Calculated properties

Fe5AlSi4 (P4/mmm, No. 123) | HSE06 | near-Fermi-level density of states (DOS, window half-width ≈ 0.2 eV): 0.121 states/eV per atom
Zr3AlO (Cmcm, No. 63) | HSE12 | near-Fermi-level density of states (DOS, window half-width ≈ 0.2 eV): 0.383 states/eV per atom